At the vdW-DF2 level, cubic InN ((001) biaxial strain, ε = -1.6%) shows an E_strain of 3.706 meV/atom and an average in-plane stress (σ_xx + σ_yy)/2 (tensile > 0) of -2.098 GPa.